When neutral V_Ca in CaMg2PAs [P3m1] (45 atoms per supercell) is calculated with HSE06 hybrid DFT (remark: doubtful: the moment doesn't fit the electron count, so bands are partly filled on this k-mesh), the calculated widest gap near the Fermi level is 2.021 eV, the calculated gap between filled and empty levels is 0.000 eV, the net spin moment of the cell is 1.25 μB and the largest spin moment on one atom is 0.115 μB.
When neutral V_O (site 2 of 4) in K2TaNbO6 [Cm] (30 atoms per supercell) is calculated with r2SCAN meta-GGA, the calculated widest gap near the Fermi level is 2.228 eV and the calculated gap between filled and empty levels is 0.000 eV. Experiment gives undoped KTa0.5Nb0.5O3 (alloy) a band gap of 3.6 eV.
When Cs2KRhCl6 [Fm-3m] is calculated with HSE06 hybrid DFT, the calculated widest gap near the Fermi level is 3.420 eV and the calculated gap between filled and empty levels is 3.420 eV.
We ran r2SCAN meta-GGA on P_C in monoclinic silver carbonate (doped with 12.5% phosphorus) and found that its calculated widest gap near the Fermi level is 0.450 eV and its calculated gap between filled and empty levels is 0.000 eV. When undoped Ag2CO3 (monoclinic, P21/m) is measured, the band gap is 2.5 eV.
When MgTe (magnesium telluride) [R3m] is calculated with SCAN+rVV10, the calculated widest gap near the Fermi level is 2.996 eV and the calculated gap between filled and empty levels is 2.996 eV. Experimentally, MgTe (phase not stated) has a band gap of 3.49 eV.
When Te_Cl in GdWO4Cl [C2/m] (1 out of 4) is calculated with HSE06 hybrid DFT (remark: doubtful), the calculated widest gap near the Fermi level is 1.718 eV.
When neutral V_Sc (site 2 of 4) in Sc4Al3N7 [Cm] (42 atoms per supercell) is calculated with HISS (remark: doubtful), the calculated widest gap near the Fermi level is 1.235 eV and the net spin moment of the cell is 1 μB.
We ran B3LYP on F_O in MgMnC2O6 [R-3] (1 out of 18) and found that its calculated widest gap near the Fermi level is 3.861 eV, its calculated gap between filled and empty levels is 3.861 eV, its net spin moment of the cell is 14 μB and its largest spin moment on one atom is 4.597 μB.
When Mg2AgInS4 [I-42m] is calculated with HSE06 hybrid DFT, the calculated widest gap near the Fermi level is 2.821 eV and the calculated gap between filled and empty levels is 2.821 eV.
We ran HSE06 hybrid DFT on Zn_Cd in hexagonal cadmium selenide (doped with 12.5% zinc) and found that its calculated widest gap near the Fermi level is 1.586 eV and its calculated gap between filled and empty levels is 1.586 eV. When undoped CdSe (hexagonal, P63mc) is measured, the band gap is 1.7 eV.
We ran r2SCAN meta-GGA on a neutral Fe interstitial in Zr2FePtSb2 [I-42d] (24-atom cell) (remark: doubtful) and found that its calculated widest gap near the Fermi level is 0.344 eV and its calculated gap between filled and empty levels is 0.344 eV.
We ran GW (G0W0 from r²SCAN) on Ga_B in wurtzite boron nitride (1 out of 36) and found that its calculated widest gap near the Fermi level is 6.578 eV and its calculated gap between filled and empty levels is 6.578 eV. As measured, undoped BN (hexagonal, P63/mmc) has a band gap of 5.95 eV (single crystal, direct, estimated from experiment).